a-MoO3 surface (4.1 OH nm⁻²) representing the native oxide of molybdenum, reaction [C6H5N]H* + Ru(EtCp)2 → [C6H5N]Ru(EtCp)* + EtCpH (Ru(EtCp)2 = bis(ethylcyclopentadienyl)ruthenium) at a full inhibitor layer of aniline (bound by aniline + OH* → C6H6N* + H2O; 2.7 per nm²), less one molecule per cell,, 1.46 nm² supercell, gas pressure 10 Pa
functional: transition-state theory on HSE06-D3(BJ)//r2SCAN+rVV10
remark: not checked against measurements; one patch of a glass that a learned potential made; other bonds change too; with estimated vibrations
common logarithm of the net per-site reaction rate in s⁻¹ at 150 °C, competition from other reactions ignored: -20.6
common logarithm of the net per-site reaction rate in s⁻¹ at 250 °C, competition from other reactions ignored: -16.9
common logarithm of the net per-site reaction rate in s⁻¹ at 350 °C, competition from other reactions ignored: -14.4

clean Cu(100), reaction [C4H9S]* + Hf(NMe2)4 → NMe2* + [C4H9S]Hf(NMe2)3* (Hf(NMe2)4 = tetrakis(dimethylamido)hafnium) at a full inhibitor layer of butanethiol (bound by BuSH → C4H9S* + ½ H2; 5.9 per nm²), 1.01 nm² supercell, gas pressure 10 Pa
functional: transition-state theory on optB88-vdW//r2SCAN+rVV10
remark: not checked against measurements; a higher saddle may lie on the way; a product has no bond to the surface, and might desorb; a surface atom is drawn up, over an unknown barrier; an inhibitor lifts off the surface, over an unknown barrier; from a constrained structure, not a true saddle; includes a rearrangement of the surface; the product can fall back, so it assumes a further step that takes 1 s; the separated products may be too high; the top may be a constrained point on the way into the layer; with estimated vibrations
common logarithm of the net per-site reaction rate in s⁻¹ at 150 °C, competition from other reactions ignored: -30.2
common logarithm of the net per-site reaction rate in s⁻¹ at 250 °C, competition from other reactions ignored: -28.0
common logarithm of the net per-site reaction rate in s⁻¹ at 350 °C, competition from other reactions ignored: -26.4

methylated amorphous SiO2 (a model of SiOCH), with 2.8 Si-CH3 and 1.4 OH per nm², reaction O-H* + Ir(MeCp)(chd) → O-Ir(MeCp)(chd·H)* (Ir(MeCp)(chd) = (1,3-cyclohexadiene)(methylcyclopentadienyl)iridium) at a full inhibitor layer of (dimethylamino)trimethylsilane (bound by SiMe3(NMe2) + H* → SiC3H9* + C2H7N; 0.7 per nm²), 1.45 nm² cell, gas at 10 Pa
functional: transition-state theory on HSE06-D3(BJ)//r2SCAN+rVV10
remark: not checked against measurements; one patch of a glass that a learned potential made; the product can fall back, so it assumes a further step that takes 1 s; the slab may have a lower form; with estimated vibrations
common logarithm of the net per-site reaction rate in s⁻¹ at 150 °C, competition from other reactions ignored: -19.5
common logarithm of the net per-site reaction rate in s⁻¹ at 250 °C, competition from other reactions ignored: -17.3
common logarithm of the net per-site reaction rate in s⁻¹ at 350 °C, competition from other reactions ignored: -17.0

Si(100)-(2×1), with one NH2 and one H on each dimer, and every NH2 on the same side of the row, reaction N-H* + Hf(NEtMe)4 → N-Hf(NEtMe)3* + HNEtMe (Hf(NEtMe)4 = tetrakis(ethylmethylamido)hafnium), 1.18 nm² cell, gas at 10 Pa
functional: transition-state theory on rev-vdW-DF2//r2SCAN+rVV10
remark: this method missed its lab check on sticking probabilities; crowded by its periodic images
common logarithm of the net per-site reaction rate in s⁻¹ at 150 °C, competition from other reactions ignored: 1.4
common logarithm of the net per-site reaction rate in s⁻¹ at 250 °C, competition from other reactions ignored: 0.1
common logarithm of the net per-site reaction rate in s⁻¹ at 350 °C, competition from other reactions ignored: -0.7
common logarithm of the net per-site reaction rate in s⁻¹ at 450 °C, competition from other reactions ignored: -1.3

clean Mo(110), reaction Ta(NtBu)(NMe2)3 → C10H26N4Ta* + H* (by C-H scission; Ta(NtBu)(NMe2)3 = (tert-butylimido)tris(dimethylamido)tantalum) at a full inhibitor layer of butanethiol (bound by BuSH → C4H9S* + ½ H2; 5.9 per nm²), 1.54 nm² supercell, gas pressure 10 Pa
functional: transition-state theory on r2SCAN+rVV10
remark: not checked against measurements; from a constrained structure, not a true saddle; the final products' energy is unknown; the inhibitors move aside, over an unknown barrier; with estimated vibrations
common logarithm of the net per-site reaction rate in s⁻¹ at 150 °C, competition from other reactions ignored: -75.1
common logarithm of the net per-site reaction rate in s⁻¹ at 250 °C, competition from other reactions ignored: -61.9
common logarithm of the net per-site reaction rate in s⁻¹ at 350 °C, competition from other reactions ignored: -53.0

bare Ru(0001), reaction Hf(NMe2)4 → C8H23HfN4* + H* (by C-H scission; Hf(NMe2)4 = tetrakis(dimethylamido)hafnium) at a full inhibitor layer of diethyl disulfide (bound by Et2S2 → 2 C2H5S*; 2.5 per nm²), less one molecule per cell,, 1.57 nm² cell, gas at 10 Pa
functional: transition-state theory on optB88-vdW//r2SCAN+rVV10
remark: not checked against measurements; an unconfirmed saddle; assumes that the H is carried off; no path to this product was searched; with estimated vibrations
common logarithm of the net per-site reaction rate in s⁻¹ at 150 °C, competition from other reactions ignored: 1.2
common logarithm of the net per-site reaction rate in s⁻¹ at 250 °C, competition from other reactions ignored: -0.3
common logarithm of the net per-site reaction rate in s⁻¹ at 350 °C, competition from other reactions ignored: -1.3

bare β-Mo2N(001), reaction MoO2Cl2 → MoO2Cl* + Cl*, 1.44 nm² supercell, gas pressure 10 Pa
functional: transition-state theory on rev-vdW-DF2//r2SCAN+rVV10
remark: this method missed its lab check on sticking probabilities; its electronic state is in doubt; r2SCAN+rVV10's magnetism here may be an artefact; the product can fall back, so it assumes a further step that takes 1 s; the slab has a lower form
common logarithm of the net per-site reaction rate in s⁻¹ at 150 °C, competition from other reactions ignored: -3.4
common logarithm of the net per-site reaction rate in s⁻¹ at 250 °C, competition from other reactions ignored: -2.6
common logarithm of the net per-site reaction rate in s⁻¹ at 350 °C, competition from other reactions ignored: -2.1
common logarithm of the net per-site reaction rate in s⁻¹ at 450 °C, competition from other reactions ignored: -1.7

bare TiN(100), reaction C4H4N* + H2 → pyrrole + H* at a full inhibitor layer of pyrrole (bound by pyrrole → C4H4N* + ½ H2; 3.9 per nm²), 1.78 nm² cell, gas at 10 Pa
functional: transition-state theory on optB88-vdW//r2SCAN+rVV10
remark: r2SCAN+rVV10 missed its lab check on layers' densities and losses; a lower path may exist; includes a rearrangement of the surface
common logarithm of the net per-site reaction rate in s⁻¹ at 150 °C, competition from other reactions ignored: -8.0
common logarithm of the net per-site reaction rate in s⁻¹ at 250 °C, competition from other reactions ignored: -6.0
common logarithm of the net per-site reaction rate in s⁻¹ at 350 °C, competition from other reactions ignored: -4.6
common logarithm of the net per-site reaction rate in s⁻¹ at 450 °C, competition from other reactions ignored: -3.6

clean W(110), reaction [C4H11O3Si]H* + HfCp(NMe2)3 → [C4H11O3Si]Hf(C5H5)(NMe2)2* + HNMe2 (HfCp(NMe2)3 = (cyclopentadienyl)tris(dimethylamido)hafnium) at a full inhibitor layer of butyltrihydroxysilane (bound by Si(nBu)(OH)3 → SiC4H11O3* + ½ H2; 5.4 per nm²), 1.48 nm² supercell, gas pressure 10 Pa
functional: transition-state theory on r2SCAN+rVV10
remark: not checked against measurements; from a constrained structure, not a true saddle; the final products' energy is unknown; with estimated vibrations
common logarithm of the net per-site reaction rate in s⁻¹ at 150 °C, competition from other reactions ignored: -62.0
common logarithm of the net per-site reaction rate in s⁻¹ at 250 °C, competition from other reactions ignored: -51.5
common logarithm of the net per-site reaction rate in s⁻¹ at 350 °C, competition from other reactions ignored: -44.4

amorphous HfO2 with 6.7 OH per nm², reaction HfCl4 → HfCl3* + Cl* at a full inhibitor layer of butyltrihydroxysilane (bound by Si(nBu)(OH)3 + OH* → SiC4H11O3* + H2O; 4.2 per nm²), less one molecule per cell,, 1.19 nm² cell, gas at 10 Pa
functional: transition-state theory on HSE06-D3(BJ)//r2SCAN+rVV10
remark: not checked against measurements; from a constrained structure, not a true saddle; one patch of a glass that a learned potential made; other bonds change too; the inhibitors move aside, over an unknown barrier; the product can fall back, so it assumes a further step that takes 1 s; the reference layer relaxed to a lower form; the top may be a constrained point on the way into the layer; with estimated vibrations
common logarithm of the net per-site reaction rate in s⁻¹ at 150 °C, competition from other reactions ignored: -2.1
common logarithm of the net per-site reaction rate in s⁻¹ at 250 °C, competition from other reactions ignored: -1.7
common logarithm of the net per-site reaction rate in s⁻¹ at 350 °C, competition from other reactions ignored: -1.5

a-Si2N2O (NH2: 1.7 nm⁻², OH: 3.4 nm⁻², NH: 3.4 nm⁻²), reaction O-H* + Ru(dmbd)(CO)3 → O-Ru(CO)3(dmbd·H)* (Ru(dmbd)(CO)3 = tricarbonyl(2,3-dimethylbutadiene)ruthenium), 1.18 nm² supercell, gas pressure 10 Pa
functional: transition-state theory on HSE06-D3(BJ)//r2SCAN+rVV10
remark: r2SCAN+rVV10 missed its lab check on sticking probabilities; its edge-sharing tetrahedra may be unusually reactive; one patch of a glass that a learned potential made; the product can fall back, so it assumes a further step that takes 1 s; the slab has a lower form; with estimated vibrations
common logarithm of the net per-site reaction rate in s⁻¹ at 150 °C, competition from other reactions ignored: -16.7
common logarithm of the net per-site reaction rate in s⁻¹ at 250 °C, competition from other reactions ignored: -13.8
common logarithm of the net per-site reaction rate in s⁻¹ at 350 °C, competition from other reactions ignored: -12.3
common logarithm of the net per-site reaction rate in s⁻¹ at 450 °C, competition from other reactions ignored: -12.5

clean CoSi2(111) terminated by a Si-Co-Si trilayer, reaction [C6H6N]* + Ru(tmm)(CO)3 → [C6H6N]Ru(tmm)(CO)2* + CO (Ru(tmm)(CO)3 = tricarbonyl(trimethylenemethane)ruthenium) at a full inhibitor layer of aniline (bound by aniline → C6H6N* + H*; 3.6 per nm²), 1.10 nm² supercell, gas pressure 10 Pa
functional: transition-state theory on optB88-vdW//r2SCAN+rVV10
remark: not checked against measurements; from a constrained structure, not a true saddle; the final products' energy is unknown; with estimated vibrations
common logarithm of the net per-site reaction rate in s⁻¹ at 150 °C, competition from other reactions ignored: -56.6
common logarithm of the net per-site reaction rate in s⁻¹ at 250 °C, competition from other reactions ignored: -46.3
common logarithm of the net per-site reaction rate in s⁻¹ at 350 °C, competition from other reactions ignored: -39.4

a-Al2O3 (7.2 OH/nm²), reaction [C6H6N]* + GaCl3 → Cl* + [C6H6N]GaCl2 at a full inhibitor layer of aniline (bound by aniline + OH* → C6H6N* + H2O; 4.5 per nm²), 1.11 nm² supercell, gas pressure 10 Pa
functional: transition-state theory on ωB97M-V//r2SCAN+rVV10
remark: not checked against measurements; an unconfirmed saddle; one patch of a glass that a learned potential made; the slab has a lower form; with estimated vibrations
common logarithm of the net per-site reaction rate in s⁻¹ at 150 °C, competition from other reactions ignored: -13.7
common logarithm of the net per-site reaction rate in s⁻¹ at 250 °C, competition from other reactions ignored: -11.5
common logarithm of the net per-site reaction rate in s⁻¹ at 350 °C, competition from other reactions ignored: -10.0

hydroxylated monoclinic ZrO2(-111), with 4.5 bridging OH per nm², carrying the product of O-H* + MoO2(acac)2 → O-MoO2(acac)* + Hacac, reaction MoO2(acac)* + H2 → MoHO2* + Hacac, 1.33 nm² supercell, gas pressure 10 Pa
functional: transition-state theory on HSE06-D3(BJ)//r2SCAN+rVV10
remark: not checked against measurements
common logarithm of the net per-site reaction rate in s⁻¹ at 150 °C, competition from other reactions ignored: -13.5
common logarithm of the net per-site reaction rate in s⁻¹ at 250 °C, competition from other reactions ignored: -10.4
common logarithm of the net per-site reaction rate in s⁻¹ at 350 °C, competition from other reactions ignored: -8.3
common logarithm of the net per-site reaction rate in s⁻¹ at 450 °C, competition from other reactions ignored: -6.7

clean c-TaN(100), distorted, reaction HfCpCl3 → Hf(C5H5)Cl2* + Cl* (HfCpCl3 = trichloro(cyclopentadienyl)hafnium), 1.54 nm² supercell, gas pressure 10 Pa
functional: transition-state theory on r2SCAN+rVV10
remark: this method missed its lab check on sticking probabilities; a structure isn't fully relaxed; its electronic state is in doubt; the ideal slab's distortion is peculiar to this cell; the product can fall back, so it assumes a further step that takes 1 s
common logarithm of the net per-site reaction rate in s⁻¹ at 150 °C, competition from other reactions ignored: -2.5
common logarithm of the net per-site reaction rate in s⁻¹ at 250 °C, competition from other reactions ignored: -1.9
common logarithm of the net per-site reaction rate in s⁻¹ at 350 °C, competition from other reactions ignored: -1.5
common logarithm of the net per-site reaction rate in s⁻¹ at 450 °C, competition from other reactions ignored: -1.2

Cu2O(100), 5.6 bridging OH per nm², as native-oxide model for Cu, with O-WCl4* from WCl5 + O-H* → O-WCl4* + HCl, reaction WCl4* + H2 → WHCl3* + HCl, 1.43 nm² supercell, gas pressure 10 Pa
functional: transition-state theory on optB88-vdW//r2SCAN+rVV10
remark: not checked against measurements
common logarithm of the net per-site reaction rate in s⁻¹ at 150 °C, competition from other reactions ignored: -11.7
common logarithm of the net per-site reaction rate in s⁻¹ at 250 °C, competition from other reactions ignored: -8.7
common logarithm of the net per-site reaction rate in s⁻¹ at 350 °C, competition from other reactions ignored: -6.7
common logarithm of the net per-site reaction rate in s⁻¹ at 450 °C, competition from other reactions ignored: -5.2

amorphous WO3 with 4.1 OH per nm² (a model of tungsten's native oxide), reaction MoCl5 → MoCl4* + Cl* at a full inhibitor layer of acetic acid (bound by AcOH + OH* → C2H3O2* + H2O; 3.4 per nm²), less one molecule per cell,, 1.46 nm² cell, gas at 10 Pa
functional: transition-state theory on rev-vdW-DF2//r2SCAN+rVV10
remark: not checked against measurements; a higher saddle may lie on the way; an unconfirmed saddle; one patch of a glass that a learned potential made; the product can fall back, so it assumes a further step that takes 1 s; with estimated vibrations
common logarithm of the net per-site reaction rate in s⁻¹ at 250 °C, competition from other reactions ignored: -3.6
common logarithm of the net per-site reaction rate in s⁻¹ at 400 °C, competition from other reactions ignored: -5.8
common logarithm of the net per-site reaction rate in s⁻¹ at 550 °C, competition from other reactions ignored: -7.2

wz-CoO(0001) with 5.7 bridging OH nm⁻², as a model of the native oxide on cobalt, reaction MoO2Cl2 → MoO2Cl2* (between the inhibitors) at a full inhibitor layer of 3-hexyne (bound by hexyne + H* → C6H11*; 2.8 per nm²), less one molecule per cell,, 1.40 nm² supercell, gas pressure 10 Pa
functional: transition-state theory on r2SCAN+rVV10
remark: not checked against measurements; a lower path may exist; a surface atom is drawn up, over an unknown barrier; from a constrained structure, not a true saddle; the reference layer relaxed to a lower form; the top may be a constrained point on the way into the layer; with estimated vibrations
common logarithm of the net per-site reaction rate in s⁻¹ at 250 °C, competition from other reactions ignored: -7.1
common logarithm of the net per-site reaction rate in s⁻¹ at 400 °C, competition from other reactions ignored: -2.5
common logarithm of the net per-site reaction rate in s⁻¹ at 550 °C, competition from other reactions ignored: -0.5

hydroxylated hexagonal La2O3(0001), with 10.0 OH per nm², reaction MoO2Cl2 → MoO2Cl* + Cl* at a full inhibitor layer of butanethiol (bound by BuSH + OH* → C4H9S* + H2O; 5.8 per nm²), 1.20 nm² cell, gas at 10 Pa
functional: transition-state theory on rev-vdW-DF2//r2SCAN+rVV10
remark: not checked against measurements; from a constrained structure, not a true saddle; includes a rearrangement of the surface; other bonds change too; the product can fall back, so it assumes a further step that takes 1 s; the slab has a lower form; the surface has many forms, and lower ones may exist; with estimated vibrations
common logarithm of the net per-site reaction rate in s⁻¹ at 250 °C, competition from other reactions ignored: -27.1
common logarithm of the net per-site reaction rate in s⁻¹ at 400 °C, competition from other reactions ignored: -24.2
common logarithm of the net per-site reaction rate in s⁻¹ at 550 °C, competition from other reactions ignored: -22.5

amorphous TiO2 with 4.1 OH per nm², reaction O-H* + TiCl4 → O-TiCl3* + HCl at a full inhibitor layer of acetylacetone (enol) (bound by Hacac + OH* → C5H7O2* + H2O; 2.0 per nm²), 1.46 nm² cell, gas at 10 Pa
functional: transition-state theory on ωB97M-V//r2SCAN+rVV10
remark: not checked against measurements; from a constrained structure, not a true saddle; one patch of a glass that a learned potential made; the products lie above the transition state; with estimated vibrations
common logarithm of the net per-site reaction rate in s⁻¹ at 150 °C, competition from other reactions ignored: 4.2
common logarithm of the net per-site reaction rate in s⁻¹ at 250 °C, competition from other reactions ignored: 4.2
common logarithm of the net per-site reaction rate in s⁻¹ at 350 °C, competition from other reactions ignored: 4.1

bare C54 TiSi2(001) surface, reaction C4H9S* + H2O → BuSH + OH* at a full inhibitor layer of butanethiol (bound by BuSH → C4H9S* + H*; 5.1 per nm²), 1.57 nm² supercell, gas pressure 10 Pa
functional: transition-state theory on r2SCAN+rVV10
remark: this method missed its lab check on layers' densities and losses; a higher saddle may lie on the way; the loss may only thin the layer; the slab has a lower form
common logarithm of the net per-site reaction rate in s⁻¹ at 150 °C, competition from other reactions ignored: -1.9
common logarithm of the net per-site reaction rate in s⁻¹ at 250 °C, competition from other reactions ignored: -1.2
common logarithm of the net per-site reaction rate in s⁻¹ at 350 °C, competition from other reactions ignored: -0.8
common logarithm of the net per-site reaction rate in s⁻¹ at 450 °C, competition from other reactions ignored: -0.6

a-Si3N4 (F: 4.3 nm⁻², NH: 4.3 nm⁻²), reaction N-H* + Ru(EtCp)2 → N-Ru(EtCp)* + EtCpH (Ru(EtCp)2 = bis(ethylcyclopentadienyl)ruthenium), 1.16 nm² supercell, gas pressure 10 Pa
functional: transition-state theory on optB88-vdW//r2SCAN+rVV10
remark: r2SCAN+rVV10 missed its lab check on sticking probabilities; crowded by its periodic images; its edge-sharing tetrahedra may be unusually reactive; one patch of a glass that a learned potential made; the product can fall back, so it assumes a further step that takes 1 s; the slab has a lower form
common logarithm of the net per-site reaction rate in s⁻¹ at 150 °C, competition from other reactions ignored: -19.1
common logarithm of the net per-site reaction rate in s⁻¹ at 250 °C, competition from other reactions ignored: -14.8
common logarithm of the net per-site reaction rate in s⁻¹ at 350 °C, competition from other reactions ignored: -11.8
common logarithm of the net per-site reaction rate in s⁻¹ at 450 °C, competition from other reactions ignored: -9.9